Calculated properties

The (101) surface of Bi2O2Te [No. 139] (film 3.8 angstroms in thickness) was studied in r2SCAN, where its electron affinity equals 3.69 eV.